crystal & space group & functional & cell length a [angstrom] & c [angstrom] & mass per unit volume [g/cm³] & average distance from each atom to its closest neighbor [angstrom] \\
\hline
InS$_2$Sc & #160 & HSE06 hybrid DFT & 3.733 & 22.62 & 4.085 & 2.722 \\